{"formula": "gas-phase dissociative ionization e⁻ + InCl3(NHMe2) → InCl2(NHMe2) + Cl⁺ + 2 e⁻", "xc": "PBE0-D3(BJ)//ωB97X-D3(BJ)", "remark": "not checked against measurements", "thermochemical threshold at 0 K [eV]": 16.97}
{"formula": "gas-phase EI fragmentation AsOCl3 + e⁻ → [AsOCl2]⁺ + Cl + 2e⁻", "xc": "PBE0-D3(BJ)//ωB97X-D3(BJ)", "remark": "not checked against measurements", "thermochemical threshold at 0 K [eV]": 12.45}
{"formula": "gas-phase DI process e⁻ + Pd(O2CH) → Pd + O2CH⁺ + 2e⁻ accompanied by isomerization of the fragment ion", "xc": "B2GP-PLYP-D3(BJ)//ωB97X-D3(BJ)", "remark": "not checked against measurements", "thermochemical threshold at 0 K [eV]": 10.39}
{"formula": "gas-phase dissociative electron attachment e⁻ + SiCpF3 → SiCpF2 + F⁻", "xc": "ωB97M-V//ωB97X-D3(BJ)", "remark": "not checked against measurements", "thermochemical threshold at 0 K [eV]": 3.66}
{"formula": "the gas-phase dissociative ionization e⁻ + Ru(Me-amd)(CO) → Ru(Me-amd) + CO⁺ + 2 e⁻", "case": "Me-amd: N,N'-dimethylacetamidinato", "xc": "r2SCAN-D4//ωB97X-D3(BJ)", "remark": "not checked against measurements; a ground state's spin is unsure", "thermochemical threshold at 0 K [eV]": 16.91}
{"formula": "gas-phase dissociative electron attachment e⁻ + SnCp2 → SnCp⁻ (rearranged) + Cp", "xc": "ωB97M-V//ωB97X-D3(BJ)", "remark": "not checked against measurements", "thermochemical threshold at 0 K [eV]": 1.92}
{"formula": "process TiClBr3(g) + e⁻ → TiBr3(g) + Cl⁺(g) + 2e⁻", "xc": "B2GP-PLYP-D3(BJ)//ωB97X-D3(BJ)", "remark": "not checked against measurements", "thermochemical threshold at 0 K [eV]": 17.02}
{"formula": "gas-phase dissociative electron attachment e⁻ + SnH2(PMe3) → SnH(PMe3)⁻ + H", "xc": "r2SCAN-D4//ωB97X-D3(BJ)", "remark": "not checked against measurements; a ground state's spin is unsure", "thermochemical threshold at 0 K [eV]": 2.22}
{"formula": "process IrHF(g) + e⁻ → IrH(g) + F⁺(g) + 2e⁻", "xc": "CCSD(T)//ωB97X-D3(BJ)", "remark": "not checked against measurements; a ground state's spin is unsure", "thermochemical threshold at 0 K [eV]": 21.23}
{"formula": "the gas-phase dissociative electron attachment e⁻ + In(C5Me5)Me → In(C5Me5) + CH3⁻", "xc": "ωB97M-V//ωB97X-D3(BJ)", "remark": "not checked against measurements", "thermochemical threshold at 0 K [eV]": 0.27}
{"formula": "gas-phase EI fragmentation WO3 + e⁻ → [WO2]⁺ + O + 2e⁻", "xc": "ωB97M-V//ωB97X-D3(BJ)", "remark": "not checked against measurements", "thermochemical threshold at 0 K [eV]": 14.83}
{"formula": "gas-phase ion-pair formation e⁻ + Si(CH2SiMe3)F3 → Si(CH2SiMe3)F2⁺ (rearranged) + F⁻ + e⁻", "xc": "r2SCAN-D4//ωB97X-D3(BJ)", "remark": "not checked against measurements", "thermochemical threshold at 0 K [eV]": 9.21}
{"formula": "electron-induced heterolytic cleavage TaCl4I → TaCl3I⁺ + Cl⁻ in the gas phase", "xc": "ωB97M-V//ωB97X-D3(BJ)", "remark": "not checked against measurements", "thermochemical threshold at 0 K [eV]": 7.03}
{"formula": "the gas-phase dissociative electron attachment e⁻ + Ru(allyl)(cod) → Ru(cod)⁻ + allyl", "case": "cod: 1,5-cyclooctadiene", "xc": "PBE0-D3(BJ)//ωB97X-D3(BJ)", "remark": "not checked against measurements", "thermochemical threshold at 0 K [eV]": 2.59}
{"formula": "gas-phase dissociative ionization e⁻ + ZnH(tBu) → ZnH + tBu⁺ + 2 e⁻", "xc": "B2GP-PLYP-D3(BJ)//ωB97X-D3(BJ)", "remark": "not checked against measurements", "thermochemical threshold at 0 K [eV]": 9.24}
{"formula": "non-resonant production of the Ca⁺/F⁻ ion pair by electron impact on gaseous CaF", "xc": "B2GP-PLYP-D3(BJ)//ωB97X-D3(BJ)", "remark": "not checked against measurements", "thermochemical threshold at 0 K [eV]": 8.07}
{"formula": "gas-phase dissociative electron attachment e⁻ + SnHMe → SnH⁻ + CH3", "xc": "ωB97M-V//ωB97X-D3(BJ)", "remark": "not checked against measurements", "thermochemical threshold at 0 K [eV]": 1.22}
{"formula": "electron-induced heterolytic cleavage PO2F → PO2⁺ + F⁻ in the gas phase", "xc": "CCSD(T)//ωB97X-D3(BJ)", "remark": "not checked against measurements", "thermochemical threshold at 0 K [eV]": 12.50}
{"formula": "dissociative electron attachment to gas-phase Co(SiCl3)(CO)4 producing Co(CO)4⁻ and SiCl3", "xc": "r2SCAN-D4//ωB97X-D3(BJ)", "remark": "not checked against measurements; the double hybrid and the other functionals disagree", "thermochemical threshold at 0 K [eV]": -0.46}
{"formula": "electron attachment to an isolated PH2(NCO) molecule with dissociation into neutral PH2 and the NCO⁻ anion", "xc": "B2GP-PLYP-D3(BJ)//ωB97X-D3(BJ)", "remark": "not checked against measurements", "thermochemical threshold at 0 K [eV]": 0.03}
{"formula": "dissociative ionization of gaseous HfF3(NH3) to HfF3⁺ + NH3 + 2e⁻ by electron impact", "xc": "B2GP-PLYP-D3(BJ)//ωB97X-D3(BJ)", "remark": "not checked against measurements", "thermochemical threshold at 0 K [eV]": 8.97}
{"formula": "gas-phase dissociative ionization e⁻ + HfF2(NMe2) → HfF(NMe2) + F⁺ + 2 e⁻", "xc": "CCSD(T)//ωB97X-D3(BJ)", "remark": "not checked against measurements", "thermochemical threshold at 0 K [eV]": 23.95}
{"formula": "dissociative electron attachment to gas-phase CF3CH2I yielding I⁻ and CF3CH2", "case": "parent molecule: 1,1,1-trifluoro-2-iodoethane", "xc": "PBE0-D3(BJ)//ωB97X-D3(BJ)", "remark": "not checked against measurements", "thermochemical threshold at 0 K [eV]": -0.68}
{"formula": "the gas-phase dissociative ionization e⁻ + SiCpMe3 → SiMe3 + Cp⁺ + 2 e⁻", "xc": "ωB97M-V//ωB97X-D3(BJ)", "remark": "not checked against measurements", "thermochemical threshold at 0 K [eV]": 11.62}
{"formula": "dissociative electron attachment to gas-phase AlBr3(CO) producing AlBr3⁻ and CO", "xc": "r2SCAN-D4//ωB97X-D3(BJ)", "remark": "not checked against measurements", "thermochemical threshold at 0 K [eV]": -1.10}
{"formula": "gas-phase dissociative ionization e⁻ + AlCl2(OPh) → AlCl2 + OPh⁺ + 2 e⁻", "xc": "ωB97M-V//ωB97X-D3(BJ)", "remark": "not checked against measurements", "thermochemical threshold at 0 K [eV]": 12.70}
{"formula": "gas-phase negative ion formation via e⁻ + PtI2 → PtI⁻ + I", "xc": "B2GP-PLYP-D3(BJ)//ωB97X-D3(BJ)", "remark": "not checked against measurements", "thermochemical threshold at 0 K [eV]": 0.25}
{"formula": "gas-phase dissociative ionization e⁻ + triaz → (CH3)2CHNN⁺ (as loosely held pieces) + NiPr + 2 e⁻", "case": "parent molecule: the neutral radical of the 1,3-diisopropyltriazenido ligand", "xc": "PBE0-D3(BJ)//ωB97X-D3(BJ)", "remark": "not checked against measurements", "thermochemical threshold at 0 K [eV]": 8.48}
{"formula": "electron-induced heterolytic cleavage AgCl(CO) → Ag(CO)⁺ + Cl⁻ in the gas phase", "xc": "r2SCAN-D4//ωB97X-D3(BJ)", "remark": "not checked against measurements", "thermochemical threshold at 0 K [eV]": 7.53}
{"formula": "the gas-phase dissociative ionization e⁻ + OMCTS → C7H21O4Si4 (SMILES C[Si]1O[Si](C)(C)O[Si](C)(C)O[Si](C)(C)O1) + CH3⁺ + 2 e⁻", "case": "parent molecule: octamethylcyclotetrasiloxane", "xc": "r2SCAN-D4//ωB97X-D3(BJ)", "remark": "not checked against measurements", "thermochemical threshold at 0 K [eV]": 13.93}
{"formula": "the gas-phase dissociative ionization e⁻ + HfCl4(NMe3) → HfCl3(NMe3)⁺ + Cl + 2 e⁻", "xc": "r2SCAN-D4//ωB97X-D3(BJ)", "remark": "not checked against measurements", "thermochemical threshold at 0 K [eV]": 10.43}
{"formula": "electron attachment to an isolated P(NCO)3 molecule with dissociation into neutral P(NCO)2 and the NCO⁻ anion", "xc": "ωB97M-V//ωB97X-D3(BJ)", "remark": "not checked against measurements", "thermochemical threshold at 0 K [eV]": 0.17}